Calculated properties

When hexagonal MnNi2S3 (space group #194) is calculated with r2SCAN, the shear modulus is 53 GPa and the Young's modulus is 135 GPa.
When rhombohedral As2Mg5Si (space group #166) is calculated with r2SCAN, the shear modulus is 31 GPa and the Young's modulus is 80 GPa.
When Ti4Be2ZnB4 (space group Cmmm) is calculated with PBEsol, the shear modulus is 160 GPa and the Young's modulus is 371 GPa.
We ran r2SCAN on CsRbHfWB2O9 (space group P21) and found that its shear modulus is 19 GPa and its Young's modulus is 46 GPa.
When rhombohedral CsO6Sc2Ta (space group #148) is calculated with r2SCAN, the shear modulus is 29 GPa and the Young's modulus is 76 GPa.
When trigonal AsGeLaO6 (space group #149) is calculated with r2SCAN, the shear modulus is 71 GPa and the Young's modulus is 187 GPa.
When rhombohedral N5NbTi4 (space group #166) is calculated with r2SCAN, the shear modulus is 187 GPa and the Young's modulus is 465 GPa.
When triclinic Cu2O8Pd3 (space group #2) is calculated with r2SCAN+U, the shear modulus is 41 GPa and the Young's modulus is 106 GPa.
When tetragonal GeO8Zr3 (space group #121) is calculated with r2SCAN, the shear modulus is 64 GPa and the Young's modulus is 175 GPa.
When r-boron monosulfide is calculated with r2SCAN+rVV10, the shear modulus is 49 GPa and the Young's modulus is 115 GPa.
We ran r2SCAN+rVV10 on trigonal Nb2Ti (space group #164) and found that its shear modulus is 38 GPa and its Young's modulus is 105 GPa.
When K3PdAu5 (space group P-3m1) is calculated with r2SCAN, the shear modulus is 26 GPa and the Young's modulus is 69 GPa.
We ran r2SCAN+U on orthorhombic O7P2V (space group #43) and found that its shear modulus is 40 GPa and its Young's modulus is 95 GPa.
We ran r2SCAN on monoclinic AlBa2O5Y (space group #11) and found that its shear modulus is 54 GPa and its Young's modulus is 133 GPa.
We ran r2SCAN on orthorhombic Co3Ge2Mn2SiV (space group #38) and found that its shear modulus is 76 GPa and its Young's modulus is 198 GPa.
When triclinic CuNb3O8 (space group #1) is calculated with PBEsol, the shear modulus is 41 GPa and the Young's modulus is 114 GPa.
We ran r2SCAN on tetragonal Cr3F6Li8Si6 (space group #139) and found that its shear modulus is 69 GPa and its Young's modulus is 167 GPa.
When hexagonal HLaS (space group #194) is calculated with r2SCAN, the shear modulus is 56 GPa and the Young's modulus is 136 GPa.
We ran r2SCAN on MgTaVPt3Ge3 (space group Cm) and found that its shear modulus is 61 GPa and its Young's modulus is 162 GPa.
We ran r2SCAN on Na5Ca3Pd (space group P-62m) and found that its shear modulus is 7 GPa and its Young's modulus is 17 GPa.
When orthorhombic AsInSe3 (space group #62) is calculated with r2SCAN+rVV10, the shear modulus is 12 GPa and the Young's modulus is 32 GPa.
We ran r2SCAN on La2IrO6 (space group P21/c) and found that its shear modulus is 38 GPa and its Young's modulus is 99 GPa.
We ran r2SCAN+U on trigonal Mn2O6Pd (space group #162) and found that its shear modulus is 133 GPa and its Young's modulus is 334 GPa.
When tetragonal Ir2Sb2ScTa (space group #122) is calculated with r2SCAN, the shear modulus is 75 GPa and the Young's modulus is 196 GPa.
When rhombohedral CaNd3Te4 (space group #166) is calculated with r2SCAN, the shear modulus is 25 GPa and the Young's modulus is 65 GPa.
When monoclinic Ga2N4SnZn (space group #7) is calculated with r2SCAN, the shear modulus is 90 GPa and the Young's modulus is 231 GPa.
When monoclinic RuSeSi (space group #14) is calculated with r2SCAN+rVV10, the shear modulus is 109 GPa and the Young's modulus is 266 GPa.
When HfRe2B (space group Cmcm) is calculated with r2SCAN, the shear modulus is 152 GPa and the Young's modulus is 386 GPa.
When rhombohedral Fe3Ni (space group #166) is calculated with r2SCAN, the shear modulus is 87 GPa and the Young's modulus is 227 GPa.
We ran r2SCAN+rVV10 on monoclinic GeMg3N5Sb (space group #4) and found that its shear modulus is 72 GPa and its Young's modulus is 185 GPa.
We ran r2SCAN on monoclinic C3Mo2Ti2 (space group #12) and found that its shear modulus is 157 GPa and its Young's modulus is 385 GPa.
When Ca3PbTe4 (space group Pm-3m) is calculated with r2SCAN+rVV10, the shear modulus is 26 GPa and the Young's modulus is 65 GPa.